{"compound": "Cs2MgSnCl6", "space_group": "Fm-3m", "system": "(210) surface", "method": "DFT (r2SCAN)", "remark": "perhaps lowered by a distortion", "surface energy [J/m2]": 0.2}
{"compound": "orthorhombic PbBrCl", "space_group": "Pnma, #62", "system": "(0 0 1) face", "method": "DFT (r2SCAN)", "surface energy [J/m2]": 0.1}
{"compound": "tetragonal YAlO", "space_group": "P4/nmm, #129", "system": "(1 0 2) face", "method": "DFT (r2SCAN)", "remark": "perhaps lowered by a distortion", "surface energy [J/m2]": 0.9}
{"compound": "Dy2MgTa2WN6", "space_group": "Cmcm", "system": "(001) surface", "method": "DFT (r2SCAN)", "remark": "may be polar", "surface energy [J/m2]": 3.7}